When Al2YN3 [Cmc2_1, orthorhombic] is calculated with Boltzmann equation in the hybrid HSE06, the fractional contribution of the wave-like channel to κph at T = 300 K (BTE, HSE06 force constants) is 1.30 %, the lattice thermal conductivity anisotropy ratio κ_max/κ_min at 300 K (BTE, HSE06) is 1.39, the phonon thermal conductivity κph in the direction where it is lowest, from the Boltzmann equation with HSE06 at 300 K is 15.80 W/m-K, the average phonon linewidth-to-frequency ratio at 300 K from the Boltzmann transport equation with HSE06 is 0.78 %, the average κL at 300 K (HSE06, BTE) is 18.68 W/m-K and the directionally averaged HSE06 κL at 300 K with 20 nm grains is 5.26 W/m-K.
In the lab, Ga2O3 (C2/m) shows a thermal conductivity of 21 W/(m K) (β). We ran Boltzmann equation in the hybrid HSE06 on β-Ga2O3 [C2/m] and found that its fractional contribution of the wave-like channel to κph at T = 300 K (BTE, HSE06 force constants) is 2.02 %, its lattice thermal conductivity anisotropy ratio κ_max/κ_min at 300 K (BTE, HSE06) is 1.65, its phonon thermal conductivity κph in the direction where it is lowest, from the Boltzmann equation with HSE06 at 300 K is 12.56 W/m-K, its average phonon linewidth-to-frequency ratio at 300 K from the Boltzmann transport equation with HSE06 is 1.42 % and its directionally averaged HSE06 κL at 300 K is 16.35 W/m-K.